Compound & System & Method & Remark & Onset of the O K-edge absorption (where the cross-section reaches 0.25 Mb) [eV] & Centroid of the O K-edge absorption (over 528 to 548 eV) [eV] & Peak energy of the O K-edge absorption (1st of 3 peaks) [eV] & Peak energy of the O K-edge absorption (2nd of 3 peaks) [eV] & Peak energy of the O K-edge absorption (3rd of 3 peaks) [eV] \\
\hline
a-InGaZnO4 (cooling rate 270 K/ps) & O atom (neighbours Ga at 1.83 Å (which has 4 O), Zn at 2.07 Å (4 O), Zn at 2.07 Å (3 O), In at 2.14 Å (6 O); 3.06 Å from the defect) at an O vacancy (charge +2; the missing O was bonded to 1 In, 1 Ga and 1 Zn; nearest metals Zn at 2.1 Å, In at 2.5 Å, Ga at 3.0 Å, Ga at 3.1 Å and Ga at 3.5 Å), 1 eV broadening, energy scale calibrated to ZnO's measured peak & r2SCAN with a full core hole & such values missed their lab check; a learned potential made the glass & 532.39 & 538.68 & 534.8 & 538.2 & 541.0 \\